First-principles data

| Formula | Space group | Case | Functional | Workfunction [eV] |
|---|---|---|---|---|
| (0001) Sc8HfN6 surface | #148 | - | r2SCAN | 4.50 |
| (100) Mn3Ga2Al surface | #65 | - | r2SCAN | 4.47 |
| Sc2InAl | Fm-3m | (110) surface | r2SCAN | 3.80 |
| (001) YCo2Ge2 surface | #139 | - | r2SCAN | 2.86 |